Rh, (111) film, about 9 Å thick, with Co for the outermost Rh by WC => density of states within about 0.2 eV of the Fermi level 1.696 states/eV per atom, spin polarisation near the Fermi level -27.15 %, largest spin moment on one atom 2.001 μB
B1 Nb1, film with its surfaces parallel to the (001) planes, thickness ≈ 8 Å, Mo substituted for the outermost Nb by DFT (LDA) => density of states within about 0.2 eV of the Fermi level 0.570 states/eV per atom
Cu3Au-type PtNi3, (111) slab, t_film = 6.3 Å by DFT-r2SCAN (remark: doubtful) => density of states within about 0.2 eV of the Fermi level 0.927 states/eV per atom, spin polarisation near the Fermi level -80.55 %
orthorhombic C1 Mo1 N2 Ta2 (space group Amm2, No. 38), (010) slab, t_film = 18.2 Å by DFT-PBEsol => density of states within about 0.2 eV of the Fermi level 0.375 states/eV per atom
hexagonal Au3 Sc1 (space group P6_3/mmc, No. 194), (0001) slab, t_film = 4.8 Å by DFT (LDA) (remark: doubtful) => density of states within about 0.2 eV of the Fermi level 0.399 states/eV per atom
trigonal C2 Si1 W1 (space group P3m1, No. 156) by DFT-PBE => density of states within about 0.2 eV of the Fermi level 0.261 states/eV per atom, mean Fermi velocity 4.653 10⁵ m/s
tetragonal YC2 (space group I4/mmm) by DFT-PBEsol => density of states within about 0.2 eV of the Fermi level 0.252 states/eV per atom, mean Fermi velocity 9.420 10⁵ m/s
MnP-type PdSi (space group Pnma, No. 62), (001) slab, t_film = 9.1 Å by DFT-PBEsol => density of states within about 0.2 eV of the Fermi level 0.451 states/eV per atom